DFT results

rVV10 gives Fe2Ga2S5 in P-3m1 ([11-20] axis strained by +2.4%, remaining dimensions unchanged) (remark: not the ground state) a net magnetic moment μ of 0.81 μB/atom.